Calculated properties

With CCSD(T) with measured sublimation enthalpies and rev-vdW-DF2's formation energy of the solid, we obtain for the reaction 2 Ni(Me-amd)2(g) + SiH4(g) → Ni2Si(s) + 4 CH3CHNCH3(g) + 4 HCN(g) + 4 H2(g) (Me-amd: N,N'-dimethylacetamidinate) a reaction enthalpy ΔH at T = 298 K of 2.46 eV. Calculations on wz-AlN:Ca,Ti with 8.33% Ca and 8.33% Ti as percentages of all cation sites ((0001) film, +3% biaxial strain, one Al40Ca4Ti4N48 SQS) with PBEsol (remark: not checked against measurements) yield a static dielectric constant in the c-plane, strain-clamped of 10.24 and a c-axis static dielectric constant, strain-clamped of 13.41. Calculations on an interstitial O2 molecule in 4:1:1 amorphous In-Ga-Zn oxide (ratio In:Ga:Zn) (charge -2, as a peroxide ion, with O bonded to Zn at 2.03 Å, In at 2.23 Å, Zn at 2.37 Å, and O bonded to In at 2.18 Å, In at 2.22 Å) with r²SCAN (remark: a learned potential made the glass) yield an O–O bond length of 1.488 Å, a harmonic wavenumber of the highest localised defect vibration (host immobilised) of 888 cm-1 and a Bader charge averaged over those O atoms of -0.72 e. Calculations on tricarbonyl(trimethylenemethane)ruthenium adsorbed on a full inhibitor layer of butylphosphonic acid (bound by BuPO3H2 + OH* → PC4H10O3* + H2O; 0.7 per nm²) on methylated amorphous SiO2 (a model of SiOCH), with 2.8 Si-CH3 and 1.4 OH per nm² (1.45 nm² cell, gas at 10 Pa) with transition-state theory on HSE06-D3(BJ)//r2SCAN+rVV10 (remark: not checked against measurements; one patch of a glass that a learned potential made; the slab may have a lower form; with estimated vibrations) yield a lg θ_eq for molecular adsorption at 250 °C, with no reactions considered of -8.1. With rev-vdW-DF2 on r2SCAN+rVV10 geometries, we obtain for lone niobium atom on a free-standing one-layer 1H-MoS2 membrane with a small pore of two neighbouring missing S columns (remark: the same calculation in r2SCAN+rVV10 missed its lab check) a transition-state energy for penetration relative to the free atom of -4.56 eV and a transition-state energy of through-layer migration, adatom on the pristine layer as reference of -1.59 eV. Calculations on dissociative electron capture by MoF to give Mo + F⁻ in the gas phase with PBE0-D3(BJ)//ωB97X-D3(BJ) (remark: not checked against measurements) yield a 0 K thermochemical threshold energy of 1.45 eV. Calculations on thermal ALD growth of Ir on Ir(111) from alternating pulses of [Ir(Me-amd)(CO)2] and (CH3)3CNH2 (doses: 10 Pa for 2 s then 100 Pa for 10 s, with 5 s purges, Me-amd: N,N'-dimethylacetamidinate) with a mean-field microkinetic model on optB88-vdW//rev-vdW-DF2 (worse than guessing on published processes) (remark: this model missed its lab check; the model has no sink for the precursor's carbon, so any that stays limits growth; no growth of Ir, with solid C favoured; that may be false, as this functional puts deposition too far uphill) yield a net growth per cycle of iridium at a deposition temperature of 100 °C of 0.089 atoms/nm². With r2SCAN+rVV10, we obtain for one tin atom on free-standing monolayer 1H-WSe2 with oxygen in place of one selenium of the upper face (where the adatom comes to rest from above, 2D periodic sheet model with 81 atoms) a highest occupied level relative to vacuum on the atom side of -4.15 eV and an E_LUMO − E_vac (atom side) of -3.68 eV. Calculations on an interstitial H2 molecule in amorphous In-Zn oxide (In:Zn = 1:5) (mean over sites beside voids) with DD-PBE0 (remark: a learned potential made the glass; not checked against measurements) yield a lowest single-hop barrier for H2 dissociation into a metal-bound H and a hydroxyl in charge state 0 of 0.47 eV and a lowest single-jump migration energy E_m of H2 (charge 0) of 0.69 eV. Calculations on a W atom (bonded to 6 Cl) of intact adsorbed WCl6 on bare RuAl(110) (coverage 1.00 per nm²) with r2SCAN+rVV10 (remark: at best metastable, as a reacted form is lower) yield a distance from W to its nearest bonded Cl neighbour of 2.26 Å, a d_max(W–Cl) of 2.51 Å and a height z (z = 0 at the top heavy atom of the adsorbate-free surface) of 3.8 Å. With LAK, we obtain for LuNiGe (Pnma, no. 62) (r²SCAN geometry, b < a < c setting) a ballistic-limit conductance per cross-sectional area, current crossing the (001) plane of 0.340 ×10¹⁵ S/m², a ballistic-limit conductance per cross-sectional area, current crossing the (100) plane of 0.424 ×10¹⁵ S/m², a ballistic-limit conductance per cross-sectional area, current crossing the (010) plane of 0.609 ×10¹⁵ S/m², a ballistic-limit conductance per cross-sectional area, current crossing the (110) plane of 0.555 ×10¹⁵ S/m², a ballistic-limit conductance per cross-sectional area, current crossing the (101) plane of 0.392 ×10¹⁵ S/m² and a ballistic-limit conductance per cross-sectional area, current crossing the (011) plane of 0.560 ×10¹⁵ S/m². Calculations on the polar Pca2₁ phase of Hf0.5Zr0.5O2 with 6.25 cat.% Y and compensating vacancies on 1.56% of O sites ((001) layer under equibiaxial strain of -3%, one Hf15Zr15Y2O63 special quasi-random cell, domain-wall-free polarization reversal through the tetragonal phase) with PBEsol (remark: the same calculation in r2SCAN+rVV10 missed its lab check; real films switch at far lower fields) yield a forward intrinsic coercive field (maximum-slope estimate from the switching path) of 10.1 MV/cm and an E_c,int from the path's maximum slope, backward direction of 7.7 MV/cm. Calculations on SiH2F2 adsorbed on the W(110) surface with rev-vdW-DF2 (remark: this method missed its lab check on binding energies) yield a G_ads (harmonic), 10 Pa, 200 °C of -1.04 eV, a G_ads (harmonic), 10 Pa, 300 °C of -0.79 eV and a G_ads (harmonic), 10 Pa, 400 °C of -0.54 eV. With HSE06, we obtain for Mg_Hf–N_O in m-HfO2 (charge +2, spin 1/2, on the O site with 3 Hf at a mean 2.08 Å, about C1 symmetry, nucleus: Hf with 6 O at 2.00 to 2.26 Å and 1 N at 2.61 Å, 2.61 Å from the atom with the most spin) an integrated spin magnetization in the atom's Voronoi volume of 0.021 electrons, a p-orbital spin population in the atom's PAW sphere of 0.001 electrons and an atomic d spin population ρ_d (PAW sphere) of 0.016 electrons. With optB88-vdW//rev-vdW-DF2, we obtain for the step in which adsorbed Ru(CH2CHCH2) and adsorbed O react to give adsorbed Ru(CH2CCH2) and adsorbed OH on Ru(0001) (remark: this method puts whole depositions too far uphill) an energy of reaction with all species adsorbed separately of 0.78 eV. Calculations on the V–Sb pair (neutral atoms, isolated) (classical trajectories on the repulsive branch of the lowest potential curve found, at the stated c.m. energy) with scalar-relativistic Hartree-Fock (remark: not checked against measurements) yield a momentum-transfer cross section at 100 eV of 4.76 Å², a momentum-transfer cross section at 300 eV of 2.86 Å², a momentum-transfer cross section at 1000 eV of 1.46 Å² and a momentum-transfer cross section at 3000 eV of 0.756 Å². Calculations on a threefold-coordinated C atom on a top-layer Si site (three C neighbors, one dangling bond) near the polar 4H-SiC/SiO2 interface in model 4 (0.9 Å into the 4H-SiC from interface 1, the Si face, (0001), of 4H-SiC against SiO2, total charge 0, reaction: C• + H2S → C-SH + H) with HISS (remark: one path at one site in one model; the released atom ends up bonded, not free; not checked against measurements) yield an E_a,fwd of 1.05 eV, an activation energy for the reverse reaction, E_a,r of 2.53 eV and a reaction energy of -1.48 eV. With CCSD(T)//ωB97X-D3(BJ), we obtain for Cl-atom loss on electron ionization of gaseous AlFCl (products: AlF⁺ + Cl + 2 e⁻) (remark: not checked against measurements) a 0 K thermochemical threshold energy of 12.51 eV. With HSE06 on r2SCAN geometries, we obtain for an O atom (bonded to 1 In, 1 Ga and 2 Zn; 3.22 Å from the defect) at an O vacancy holding two H (charge +2; as one H on metal and a hydroxyl; the missing O was bonded to 2 In and 2 Zn; nearest metals Zn at 1.8 Å, In at 2.1 Å, In at 2.4 Å, Zn at 3.0 Å and Ga at 3.4 Å) in amorphous In-Ga-Zn oxide (In:Ga:Zn = 1:1:2) (remark: such values missed their lab check; a learned potential made the glass) a ¹⁷O NMR quadrupolar coupling parameter C_Q of 3.13 MHz. Calculations on a shorted capacitor of wurtzite Al0.67Sc0.33N (0001) on Ti-ended TiN(111) and under Al(111) (8 cation planes thick, ordered alloy with zigzag chains of the rarer cation, rock-salt TiN and fcc Al strained to fit the film, abrupt single-domain model) with r2SCAN+rVV10 (remark: not checked against measurements; the bottom electrode is strained by up to 5.6%; an electrode reconstructed) yield a polarisation-induced change in mean electron barrier Δφ_n (both interfaces, up state minus down state) of -0.62 eV, an excess energy of the P↑ state over the P↓ state of -0.60 J m⁻² and a first-order estimate of the voltage applied to the top electrode for equal stability of both polarities of 0.27 V. With RPBE//rev-vdW-DF2, we obtain for the reaction COH* → CO* + H* on Al-terminated Al3Ta(110) (remark: not checked against measurements) an energy of reaction with all species adsorbed separately of -0.62 eV. With r2SCAN with HSE06 band edges + a hydrogenic model with r2SCAN's band mass, we obtain for an As_C center in 4H-SiC (Wyckoff 2b site, 4-fold coordinated by Si, mean neighbour distance 1.88 Å) (remark: the host's gap may be too narrow; this method missed its lab check) a (+/0) charge transition level above the VBM of 3.09 eV and a (+/0) charge transition level below the CBM of 0.05 eV. Experiment gives SiC (4H, P63mc) a defect level below the conduction band of 67 meV, or 0.067 eV (for As, donor, hexagonal site, Hall effect). Calculations on polar orthorhombic (Pca21) Hf0.5Zr0.5O2 with Al on 6.25% of the cation sites and compensating vacancies on 1.56% of the O sites ((111) film at -1% biaxial strain, one quasi-random Hf15Zr15Al2O63 cell, uniform polarization reversal through the tetragonal structure) with r2SCAN+rVV10 (remark: the tetragonal structure is distorted) yield an anion switching displacement relative to the cations (mean) of 0.459 Å and a path-averaged dynamical charge of the anion of -1.96 e. With PBE0-D3(BJ)//ωB97X-D3(BJ), we obtain for gaseous GaMe2(dmae) (name: (2-dimethylaminoethoxo)dimethylgallium) (remark: not checked against measurements) a vertical IP of 8.03 eV and an adiabatic ionization potential of 7.79 eV.